Computed values

formula	case	functional	least positive Hirshfeld charge on one SiH2 group [e]	most positive Hirshfeld charge on one SiH2 group [e]	lowest Hirshfeld spin population on one SiH2 group	highest Hirshfeld spin population on one SiH2 group
gaseous c-Si6H12⁺	doublet, cation of: cyclohexasilane	ωB97X-D3(BJ)	0.10	0.25	0.01	0.34